Calculated properties

| compound | space group | system | theory | remark | surface energy [J/m2] |
|---|---|---|---|---|---|
| Bi1 Lu7 Mo4 O24(001) slab | #3 | - | r²SCAN+U | - | 0.98 |
| Hf1 K2 O6 Re1(211) slab | #225 | - | r²SCAN+rVV10 | - | 1.55 |
| K2TiTeO6 | Fm-3m | (100) surface | DFT-r2SCAN | - | 0.83 |
| Lu3GaN | Pm-3m | (310) surface | DFT-r2SCAN | - | 1.52 |
| SrSc4Si5O17 | P21/m | (010) surface | DFT-r2SCAN | - | 1.33 |
| YScO2(O2) | Cm | (11-1) surface | r²SCAN+rVV10 | - | 1.10 |
| Ba3 P1(001) slab | #12 | - | DFT (LDA) | - | 0.28 |
| B6 Nb5 Ni2 Re1(113) slab | #38 | ISPIN = 1 | DFT-r2SCAN | - | 3.12 |
| Fe1 Mn1 Mo6 V2(01-12) slab | #160 | - | DFT-r2SCAN | - | 2.89 |
| B2 Li2 Na2 O5(100) slab | #63 | - | DFT-r2SCAN | - | 0.67 |
| Al4 Be1 Mg1 Mn2 Mo3 O16(11-20) slab | #156 | - | DFT-r2SCAN | - | 1.62 |
| As1 Sb1 Se1 Te2(0001) slab | #156 | - | r²SCAN+rVV10 | - | 0.16 |
| Rh1 Te1 Y1(110) slab | #216 | - | r²SCAN+rVV10 | - | 1.21 |
| Fe5 Si4 Ti1(11-20) slab | #166 | ISPIN = 1 | DFT-r2SCAN | - | 2.41 |
| B1 Hf5 Ir3(10-11) slab | #193 | - | DFT-PBEsol | - | 2.14 |
| Al6 Co1 Ir1(11-26) slab | #187 | ISPIN = 1 | DFT-r2SCAN | - | 1.49 |
| La1 O4 Sr3(001) slab | #139 | - | DFT-r2SCAN | - | 0.53 |
| Ag1 Gd1 O6 Ti2(001) slab | #26 | - | DFT-r2SCAN | may be polar | 1.36 |
| Cd1 Li2 Te2(01-13) slab | #156 | - | r²SCAN+rVV10 | - | 0.35 |
| As2 Be8 P4 Yb1(001) slab | #71 | - | DFT-r2SCAN | may be polar | 1.65 |
| Cd1 Ce2 N2 Se2(103) slab | #137 | - | DFT-r2SCAN | - | 0.77 |
| As4 Cd1 Ge2 Zn1(103) slab | #82 | - | r²SCAN+rVV10 | - | 0.83 |
| B2 Se4 Zn1(101) slab | #82 | - | DFT-PBEsol | may be polar | 0.53 |
| Cd2 Na1 Se2 Te2 Y1(01-13) slab | #164 | - | r²SCAN+rVV10 | - | 0.52 |
| Mg1 O4 Sb2(110) slab | #135 | - | DFT-r2SCAN | - | 0.35 |
| CsTaI6 | C2/c | (31-5) surface | r²SCAN+rVV10 | - | 0.19 |
| CrTc2C2 | P63/mmc | (10-10) surface, no spin | DFT-PBEsol | - | 3.47 |
| WC-type ZrS(20-21) slab | - | - | r²SCAN+rVV10 | - | 1.98 |
| Ca1 Cr1 O12 P3 Ti1(01-12) slab | #161 | - | r²SCAN+U | - | 0.93 |
| N2 Nb1 Zr3(113) slab | #38 | - | DFT-PBEsol | - | 2.44 |
| Ho2Al | Pnma | (112) surface | DFT-r2SCAN | - | 1.31 |
| half-Heusler YNiBi | F-43m | (210) surface, no spin | DFT-r2SCAN | - | 1.28 |